We ran rev-vdW-DF2 on the band of the O-H stretch of OH bonded to Hf (one mode per cell) at the reacting site after the step O-Hf(OMe)3* + H2O → O-Hf(OH)(OMe)2* + MeOH (earlier: Hf(OMe)4 monomer binds at O-H and loses OMe as MeOH) on α-cristobalite SiO2(101) with 4.9 single silanols per nm² (1.6 nm² cell) (remark: such values missed their lab check in r2SCAN+rVV10; the product may have lower forms) and found that its harmonic vibrational frequency is 3693 cm^-1.